{"formula": "bare TiN(100)", "case": "tricarbonyl(trimethylenemethane)ruthenium adsorbed on a full inhibitor layer of trichloro(propyl)silane (bound by Si(nPr)Cl3 → SiC3H7Cl2* + Cl*; 1.7 per nm²), less one molecule per cell,, 1.78 nm² cell, gas at 10 Pa", "xc": "transition-state theory on r2SCAN+rVV10", "remark": "not checked against measurements; its electronic state is in doubt; with estimated vibrations", "log₁₀ of the equilibrium fractional surface coverage of the undissociated molecule at 250 °C, reactions excluded": -2.7}
{"formula": "Si0.5Ge0.5(100)-(2×1), with one Cl on each dimer atom", "case": "etch step (*Ge)(*GeCl)(*Si)SiCl + Cl2(g) → (*Ge)(*Si)SiCl2 + *GeCl2 (Cl2 breaking the Si-Ge dimer bond), 1.22 nm² cell", "xc": "transition-state theory on rev-vdW-DF2//r2SCAN+rVV10", "remark": "r2SCAN+rVV10 missed its lab check on barriers; a lower path may exist; one random arrangement of the alloy", "log10 of the rate per vacant site in s⁻¹ for barrier crossing from the gas phase, 1 Torr and 25 °C": -11.1, "log10 of the rate per vacant site in s⁻¹ for barrier crossing from the gas phase, 1 Torr and 250 °C": -5.5, "log10 of the rate per vacant site in s⁻¹ for barrier crossing from the gas phase, 1 Torr and 600 °C": -2.3, "log10 k_ads→TS (s⁻¹) at 25 °C, adsorbed state as reactant": -4.1, "log10 k_ads→TS (s⁻¹) at 250 °C, adsorbed state as reactant": 2.5}
{"formula": "rutile germanium(IV) oxide", "sg": "P42/mnm", "case": "gallium dopant on a germanium site", "xc": "DD-RSH-CAM", "r_min(Ga–O), charge state q = +1 [Å]": 1.82, "off-centre displacement of the Ga atom at charge +1 [Å]": 0.31, "r_min(Ga–O), charge state q = 0 [Å]": 1.87, "off-centre displacement of the Ga atom at charge 0 [Å]": 0.12, "r_min(Ga–O), charge state q = -1 [Å]": 1.94, "off-centre displacement of the Ga atom at charge -1 [Å]": 0.00}
{"formula": "amorphous multicomponent oxide with In, Ga and Zn cations in a mole ratio of 3:1:2", "case": "In atom (bonded to 6 O; to 5 O without the defect; 2.60 Å from the defect) at interstitial H (charge -1; as a hydroxyl; nearest metals In at 2.6 Å, In at 2.6 Å, Ga at 2.7 Å, Zn at 2.8 Å and In at 3.1 Å)", "xc": "r²SCAN", "remark": "such values missed their lab check, which had only other elements; a learned potential made the glass; it may ionize in a larger cell; metals trap two of the electrons, and in HSE06 such forms are almost never as stable as charge +1", "¹¹⁵In C_Q [MHz]": 126, "EFG asymmetry parameter η": 0.13}
{"formula": "α-quartz SiO2", "sg": "P3221", "case": "Mg on Si's site next to N on O's site, charge 0, spin 1/2, about C1 symmetry, nucleus: O with 2 Si at 1.60 to 1.62 Å, 2.76 Å from the atom with the most spin", "xc": "r2SCAN on HSE06 geometries", "¹⁷O NQCC [MHz]": -5.38, "Voronoi spin population of the atom [electrons]": 0.015}
{"formula": "Al-doped polar orthorhombic HfO2 (Pca2₁) with Al on 6.25% of cation sites and charge-compensating vacancies on 1.56% of O sites", "case": "(111) film with εxx = εyy = +1% in the film plane, one Hf30Al2O63 SQS supercell, homogeneous reversal, former spacer layers carrying the polarization afterwards and former polar layers acting as spacers", "xc": "r²SCAN", "remark": "not checked against measurements", "switching barrier Eb [meV per formula unit]": 41.9, "energy difference between the reversed and initial states at fixed dopant positions [meV per formula unit]": 24.1, "half the switched polarization along c [μC cm⁻²]": 39.4}
{"formula": "vacancy–substitutional complex V_Te–Zr_Mo in a freestanding 2H-MoTe2 sheet", "xc": "HSE06", "remark": "may be a broken-symmetry spin state; such sites, shapes and spins missed their lab check", "net magnetic moment from spin at q = -2 [Bohr magnetons]": 0.0}
{"formula": "clean (0001) surface of ruthenium", "case": "reaction Ru(EtCp)2 → C14H17Ru* + H* (by C-H scission; Ru(EtCp)2 = bis(ethylcyclopentadienyl)ruthenium) at a full inhibitor layer of butanethiol (bound by BuSH → C4H9S* + ½ H2; 5.7 per nm²), less one molecule per cell,, surface cell area 1.57 nm²", "xc": "rev-vdW-DF2//r2SCAN+rVV10", "remark": "not checked against measurements", "final-state energy with products adsorbed, relative to reactants at infinite separation [eV]": 0.14}
{"formula": "gas-phase unimolecular decomposition of the CdI2 cation to CdI + I⁺", "xc": "ωB97M-V//ωB97X-D3(BJ)", "remark": "not checked against measurements", "energy of dissociation at 0 K [eV]": 3.76}
{"formula": "the gas-phase reaction Y(iPr-amd)3 + H2O → Y(OH)(iPr-amd)2 + HiPr-amd", "case": "iPr-amd: N,N'-diisopropylacetamidinato", "xc": "PBE0-D3(BJ)", "imaginary frequency of the transition state (absolute value) [cm^-1]": 130, "TS O-H bond distance (cleaving bond) [Å]": 1.096, "TS Y-N bond distance (cleaving bond) [Å]": 2.894, "transition-state N-H bond length (bond being formed) [Å]": 1.422, "transition-state Y-O bond length (bond being formed) [Å]": 2.344}
{"formula": "bixbyite In2O3", "sg": "Ia-3", "case": "Fe on In's site, charge 0, spin 5/2, on the In site with 6 O at a mean 2.19 Å, about C2 symmetry", "xc": "PBEsol on HSE06 geometries", "total spin population on the Fe atoms [electrons]": 4.05, "total spin population on the In atoms [electrons]": 0.06, "total spin population on the O atoms [electrons]": 0.89}
{"formula": "amorphous InGaZnO4 quenched at 270 K/ps", "case": "O atom (bonded to 2 In and 1 Ga at 1.88 to 2.24 Å), pristine structure from quench run 1", "xc": "HSE06 on r2SCAN geometries", "remark": "such values missed their lab check; a learned potential made the glass; the sign means little, as η is near 1", "¹⁷O quadrupolar coupling constant C_Q [MHz]": -2.92}
{"formula": "reaction of RhCl3 with N2H4 to form Rh(NH2NH)Cl2 and HCl in the gas phase", "xc": "ωB97X-D3(BJ)", "reacting H-N bond distance in reactant 2 [Å]": 1.02, "second-reactant Mayer bond order for the H–N bond that undergoes reaction": 0.99}
{"formula": "amorphous indium zinc oxide with an atomic In:Zn ratio of 1:3", "case": "O atom (bonded to 3 In and 1 Zn; 2.95 Å from the defect) at an O vacancy holding two H (charge +2; as one H on metal and a hydroxyl; the missing O was bonded to 3 In and 1 Zn; nearest metals Zn at 2.1 Å, In at 2.1 Å, In at 2.2 Å, In at 2.7 Å and Zn at 2.8 Å)", "xc": "r²SCAN", "remark": "such values missed their lab check; a learned potential made the glass", "¹⁷O quadrupolar coupling constant C_Q [MHz]": -4.10, "EFG asymmetry parameter η": 0.85}
{"formula": "Al/Sc-terminated Al3Sc(111) with one Sc atom 4.9 Å below the surface replaced by Ta", "xc": "RPBE on rescaled rev-vdW-DF2 geometries", "remark": "the same calculation in rev-vdW-DF2 missed its lab check on pure metals", "formation energy of substitutional Ta on the Sc site (referenced to the elemental solids) [eV]": 0.84}
{"formula": "amorphous gallium zinc oxide with an atomic Ga:Zn ratio of 5:1", "case": "O atom (bonded to 2 Ga and 1 Zn; 2.50 Å from the defect) at interstitial H (charge -1; as H on metal; nearest metals Ga at 1.5 Å, Ga at 1.8 Å, Ga at 3.0 Å, Ga at 3.1 Å and Ga at 3.2 Å)", "xc": "HSE06 on r2SCAN geometries", "remark": "such values missed their lab check; a learned potential made the glass; usually not the lowest form at this charge", "¹⁷O quadrupolar coupling constant C_Q [MHz]": 3.56}